We ran rev-vdW-DF2 on the band of the antisymmetric deformation of GeH3 bonded to Ge (2 modes per cell) at the reacting site before the step GeH3* → GeH* + H2(g) (at the two atoms of one dimer (Ge-GeH3 and Ge-H)) on otherwise H-covered Ge(001)-2×1 (2.6 nm² cell) (remark: not checked against measurements) and found that its IR intensity per cell with the field normal to the surface is 1.1 km/mol.
We ran PBEsol on HSE06 geometries on Si on Al's site next to a vacancy of Al in α-Al2O3 [R-3c] (charge +1, spin 3/2, about C3 symmetry, nucleus: Al with 6 O at 1.80 to 2.07 Å, 1.94 Å from the atom with the most spin, mean of 3 alike) (remark: the ground state is unsure) and found that its ²⁷Al quadrupolar coupling constant is 2.08 MHz and its N↑ − N↓ in the atom's Voronoi cell is -0.004 electrons.
When a Zn atom (bonded to 4 O at 1.92 to 2.04 Å) in amorphous InGaZnO4 of low density (4.75 g/cm³) (defect-free, quenched sample 4) is calculated with LAK on r²SCAN geometries (remark: such values missed their lab check; a learned potential made the glass), the ⁶⁷Zn C_Q is 28.7 MHz.
We ran transition-state theory on ωB97M-V//r²SCAN+rVV10 on the reaction Ru(tmm)(CO)3 → Ru(tmm)(CO)2* + CO (Ru(tmm)(CO)3 = tricarbonyl(trimethylenemethane)ruthenium) at a full inhibitor layer of butylphosphonic acid (bound by BuPO3H2 + OH* → PC4H10O3* + H2O; 3.3 per nm²), less one molecule per cell, on a-HfO₂ with an OH site density of 6.7 sites/nm² (lateral cell area 1.19 nm², under 10 Pa of gas) (remark: not checked against measurements; an unconfirmed saddle; one patch of a glass that a learned potential made; with estimated vibrations) and found that its log10 of the forward rate constant from the adsorbed state (s⁻¹) at 250 °C is -6.9.